First-principles data

We ran harmonic transition-state theory on rev-vdW-DF2 on the surface reaction Al(CH3CH(CH3)O)(CH3)2(ads) → Al(CH3)2(ads) + CH3CH(CH3)O(ads) on the Al termination of Al3Ti(110) (remark: this method missed its lab check on barriers; only an estimate, as no saddle converged; a reactant or product has no intact minimum) and found that its log10 k_b (s⁻¹ per site, unit coverages) at 300 °C is 10.5.
When surface decomposition of COH* to CO* + H* on the Si termination of tetragonal-phase WSi2(112) is calculated with harmonic transition-state theory on r²SCAN+rVV10//rev-vdW-DF2 (remark: the same calculation in rev-vdW-DF2 missed its lab check on barriers; a lower minimum than the products' lies just after the saddle), the log10 k_b (s⁻¹ per site, unit coverages) at 300 °C is 0.9.
We ran harmonic transition-state theory on RPBE//rev-vdW-DF2 on Al(CH3)2Cl* → Al(CH3)2* + Cl* on Al-terminated θ-CuAl2(001) with 21.9 Cu/nm² preadsorbed (slab area 1.46 × 10⁻¹⁴ cm² per cell) (remark: the surface itself rearranges; the layer rearranges into a lower form than its reference; an adsorbed state may be short-lived; the layer has a lower arrangement that the search missed; the barrier may be too high, as the path starts above the reactants' lowest state; counts from the reactant's rearranged layer; the top may be too high, as its layer is in a higher form than the reactant's; the layer is metastable) and found that its log10 k_b (s⁻¹ per site, unit coverages) at 300 °C is 0.9.
When the surface reaction Ti(CH3)Cl3(ads) + SiH3(ads) → Ti(CH3)Cl2(ads) + SiH3Cl(ads) on Si-terminated C54 TiSi2(111) is calculated with harmonic transition-state theory on RPBE//rev-vdW-DF2 (remark: a pose that displaces a surface atom is lower; a pose with a barely broken bond is lower), the log10 k_b (s⁻¹ per site, unit coverages) at 300 °C is 4.8.
When surface decomposition of Ni(NO)* to Ni* + NO* over Ni(111) is calculated with harmonic transition-state theory on rev-vdW-DF2 (remark: this method missed its lab check on barriers), the log10 k_b (s⁻¹ per site, unit coverages) at 300 °C is 10.8.
We ran harmonic transition-state theory on rev-vdW-DF2 on CHCHCHCC* dissociation to CHCHCH* and C2* on Si-precovered, Si-terminated CoSi2(111) (16.1 added atoms/nm²) (slab area 1.12 × 10⁻¹⁴ cm² per cell) (remark: this method missed its lab check on clean surfaces' barriers; the surface itself rearranges; the products may have a lower form, or attract) and found that its log10 k_b (s⁻¹ per site, unit coverages) at 300 °C is 11.0.
When the reaction RuCl2(CO)2* → RuCl2(CO)* + CO* on Ru(0001) precovered with 5.9 Cl per nm² (1.02 nm² cell) is calculated with harmonic transition-state theory on optB88-vdW//rev-vdW-DF2 (remark: the same calculation in rev-vdW-DF2 missed its lab check on clean surfaces' barriers; an adsorbed state may be short-lived; the barrier may be too high, as the path starts above the reactants' lowest state; the saddle has no imaginary mode on a rigid slab; the barrier may be too low, as DFT didn't follow the whole path; an earlier saddle may be higher), the log10 k_b (s⁻¹ per site, unit coverages) at 300 °C is -2.2.
We ran harmonic transition-state theory on RPBE//rev-vdW-DF2 on the reaction Al(CH3)3Cl* + RuCl3* → Al(CH3)2Cl* + Ru(CH3)Cl3* on Al-terminated RuAl(100) (remark: close to its periodic image, so may depend on the cell's size; the barrier may be far too high, as the path may not begin at the reactant's lowest pose; only an estimate, as no saddle converged) and found that its log10 k_b (s⁻¹ per site, unit coverages) at 300 °C is -4.6.
When the reaction BI* → B* + I* on Mo(110) is calculated with harmonic transition-state theory on optB88-vdW//rev-vdW-DF2 (remark: the same calculation in rev-vdW-DF2 missed its lab check on barriers; no saddle was found on the path), the log10 k_b (s⁻¹ per site, unit coverages) at 300 °C is 5.0.
We ran harmonic transition-state theory on r²SCAN+rVV10//rev-vdW-DF2 on the reaction Al(iPr-amd)I* → Al(iPr-amd)* + I* on Al/Co-terminated CoAl(110) (iPr-amd: N,N'-diisopropylacetamidinate) (remark: the same calculation in rev-vdW-DF2 missed its lab check on barriers; the slab's lower magnetic state isn't used) and found that its log10 k_b (s⁻¹ per site, unit coverages) at 300 °C is 7.5.
We ran harmonic transition-state theory on r²SCAN+rVV10//rev-vdW-DF2 on the reaction RhO(Cp)* → RhO* + (Cp)* on Rh(211) (remark: the same calculation in rev-vdW-DF2 missed its lab check on barriers; the saddle has no imaginary mode on a rigid slab; the slab's lower magnetic state isn't used) and found that its log10 k_b (s⁻¹ per site, unit coverages) at 300 °C is 9.8.
When O3(ads) → O2(ads) + O(ads) on Ir(111) at an O precoverage of 5.8 nm⁻² (slab area 1.03 × 10⁻¹⁴ cm² per cell) is calculated with harmonic transition-state theory on r²SCAN+rVV10//rev-vdW-DF2 (remark: the same calculation in rev-vdW-DF2 missed its lab check on clean surfaces' barriers; no saddle was found on the path), the log10 k_b (s⁻¹ per site, unit coverages) at 300 °C is -2.7 and the log10 of the reactive sticking coefficient at 300 °C, neglecting site blocking by the layer is 0.0.
When the reaction SiCl4* → SiCl3* + Cl* on Cu(111) is calculated with harmonic transition-state theory on RPBE//rev-vdW-DF2, the log10 k_b (s⁻¹ per site, unit coverages) at 300 °C is -0.2 and the reactive sticking coefficient at 300 °C (log10) is -17.3.
When *SiCl2F2 → *SiCl2F + *F on TaSi2(10-12) (Si-terminated) is calculated with harmonic transition-state theory on RPBE//rev-vdW-DF2 (remark: the saddle is mainly another motion than the bond's breaking), the log10 k_b (s⁻¹ per site, unit coverages) at 300 °C is 3.0 and the reactive sticking coefficient at 300 °C (log10) is -13.8.
When the dissociation of MoO2(NH3)Cl* into MoO2Cl* and NH3* on Mo/N-terminated β-Mo2N(001) is calculated with harmonic transition-state theory on optB88-vdW//rev-vdW-DF2 (remark: the same calculation in rev-vdW-DF2 missed its lab check on barriers; the program warned about an electronic state; DFT didn't follow the whole path), the log10 k_b (s⁻¹ per site, unit coverages) at 300 °C is 10.3.
When the surface reaction NH3(ads) + F(ads) → NH2(ads) + HF(ads) on W(110) is calculated with harmonic transition-state theory on optB88-vdW//rev-vdW-DF2 (remark: the same calculation in rev-vdW-DF2 missed its lab check on barriers), the log10 k_b (s⁻¹ per site, unit coverages) at 300 °C is 9.3.
We ran harmonic transition-state theory on RPBE//rev-vdW-DF2 on Si2Cl6* dissociation to SiCl2SiCl3* + Cl* on the CoSi(100) surface exposing both Co and Si (remark: an adsorbate has partly split) and found that its log10 k_b (s⁻¹ per site, unit coverages) at 300 °C is 4.5.
We ran harmonic transition-state theory on rev-vdW-DF2 on the surface reaction Al(N(CH3)2)3(ads) + TiI4(ads) → Al(N(CH3)2)3I(ads) + TiI3(ads) on Al-terminated γ-TiAl(110) (remark: this method missed its lab check on barriers; the program warned about an electronic state; close to its periodic image, so may depend on the cell's size) and found that its log10 k_b (s⁻¹ per site, unit coverages) at 300 °C is 3.4.
When the reaction cyclo[CH2CH2CH2CH2CH2]* → cyclo[CH2CH2CH2CH2CH]* + H* on Si-terminated ZrSi2(021) (axes c < a < b) is calculated with harmonic transition-state theory on RPBE//rev-vdW-DF2 (remark: the barrier may be too low, as DFT didn't follow the whole path), the log10 k_b (s⁻¹ per site, unit coverages) at 300 °C is -3.4 and the reactive sticking coefficient at 300 °C (log10) is -18.4.
We ran harmonic transition-state theory on rev-vdW-DF2 on NbI5* + SiH3* -> NbI4* + SiH3I* on Si-terminated NbSi2 (10-12) (remark: this method missed its lab check on barriers; the surface itself rearranges; only an estimate, as no saddle converged) and found that its log10 k_b (s⁻¹ per site, unit coverages) at 300 °C is 4.3.
When SiH3SiH2SiH2(ads) → SiH2SiH2(ads) + SiH3(ads) on hexagonal MoSi2(10-11) (Si termination) is calculated with harmonic transition-state theory on rev-vdW-DF2 (remark: this method missed its lab check on barriers; only an estimate, as no saddle converged; further bonds break past the saddle), the log10 k_b (s⁻¹ per site, unit coverages) at 300 °C is -1.7.
We ran harmonic transition-state theory on r²SCAN+rVV10//rev-vdW-DF2 on SiI3* dissociation to SiI2* + I* over Si-terminated TiSi(210) (lattice constants b < c < a) (remark: the same calculation in rev-vdW-DF2 missed its lab check on barriers; a bond is so stretched that an adsorbate may be little more than its pieces; further bonds break past the saddle) and found that its log10 k_b (s⁻¹ per site, unit coverages) at 300 °C is 7.8.
When the reaction SiHI3* → SiI3* + H* on Ni/Si-terminated NiSi(111) is calculated with harmonic transition-state theory on RPBE//rev-vdW-DF2 (remark: further bonds break past the saddle), the log10 k_b (s⁻¹ per site, unit coverages) at 300 °C is -0.3 and the reactive sticking coefficient at 300 °C (log10) is -8.6.
We ran harmonic transition-state theory on RPBE//rev-vdW-DF2 on the reaction AlF2I* → AlF2* + I* on Al/Ni-terminated NiAl(110) and found that its log10 k_b (s⁻¹ per site, unit coverages) at 300 °C is 10.4 and its reactive sticking coefficient at 300 °C (log10) is 0.0.